monoclinic ZrO2 (P21/c), C on O's site, charge +2, spin 1, on the O site with 3 Zr at a mean 2.09 Å, about C1 symmetry, nucleus: Zr with 6 O at 2.03 to 2.32 Å and 1 C at 2.44 Å, 2.44 Å from the atom with the most spin by DD-PBE0 on HSE06 geometries (remark: this charge is never the stable one; the ground state is unsure; the isotropic part lacks core polarization) => b(⁹¹Zr) (axial hf coupling, A∥ = a + 2b) -5.43 MHz